Compound & Symmetry & Method & Alloy formation enthalpy from the R3m parent compounds In3GaAsSb3 and In3AlAsSb3 [meV/atom] \\
\hline
ordered In0.75Al0.125Ga0.125As0.25Sb0.75 & Cm, no. 8 & GGA-PBEsol & 0.504 \\